Computed values

Compound  System  Method  Remark  Energy change on adsorption of the intact molecule (negative if bound) [eV]
bare Cu(111)  tetrakis(dimethylamido)hafnium adsorbed on a full inhibitor layer of 1-octanethiol (bound by OctSH → C8H17S* + ½ H2; 6.1 per nm²), 1.48 nm² cell  optB88-vdW//r2SCAN+rVV10  not checked against measurements  -0.72